Simulation summary

crystal & symmetry & system & method & remark & result \\
\hline
orthorhombic RbScGaF$_7$ & Immm & - & PBEsol & doubtful & m$_h$* (harmonic average over directions) 4.772 m_e \\
tetragonal Rb$_2$CaCl$_2$I$_2$ & I4/mmm & - & PBEsol & - & m$_h$* (harmonic average over directions) 1.191 m_e; modulus of rigidity (Hill average) 7.96 GPa; Hill Young's modulus E$_H$ 20.61 GPa; C$_{11}$ 42.38 GPa; C$_{12}$ 9.98 GPa \\
Ga3SbSe2Te4 & Pm & - & r2SCAN+D3(BJ) & - & m$_h$* (harmonic average over directions) 0.374 m_e; 50th-percentile optical transition energy 2.873 eV \\
cubic CO$_2$ & Pa$\bar{3}$ & 8 GPa & r2SCAN+D3(BJ) & doubtful & m$_h$* (harmonic average over directions) 2.844 m_e \\
rhombohedral CaTe & R$\bar{3}$m & - & mTASK & - & m$_h$* (harmonic average over directions) 0.896 m_e \\
AgCN & R3m & +0.5% biaxial strain in the (11-20) plane & mTASK & - & m$_h$* (harmonic average over directions) 1.877 m_e \\
HgMgSe2 & Cmc21 & - & PBEsol & - & m$_h$* (harmonic average over directions) 0.553 m_e \\
monoclinic Sr$_{12}$Si$_3$GeO$_4$ & Pm & +1.5% [001] uniaxial strain & r2SCAN & - & m$_h$* (harmonic average over directions) 0.201 m_e; strain energy E$_s$ 1.222 meV atom⁻¹; axial stress under uniaxial loading (tensile positive) 1.061 GPa \\
monoclinic K$_2$TaNbO$_6$ & Cm & +1% [001] uniaxial strain & r2SCAN+D3(BJ)-ATM & doubtful & m$_h$* (harmonic average over directions) 1.652 m_e \\
orthorhombic Sr$_2$BiPO$_6$ & Cmc2$_1$ & keeping the Ca$_2$BiPO$_6$ lattice & HSE06 & doubtful & m$_h$* (harmonic average over directions) 5.319 m_e \\
triclinic C$_{22}$H$_{18}$O$_2$ & P$\bar{1}$ & 1 GPa & r2SCAN+D3(BJ) & doubtful & m$_h$* (harmonic average over directions) 3.498 m_e \\
cubic Mg$_2$RuH$_6$ & Fm$\bar{3}$m & - & MS2 & doubtful & m$_h$* (harmonic average over directions) 9.283 m_e \\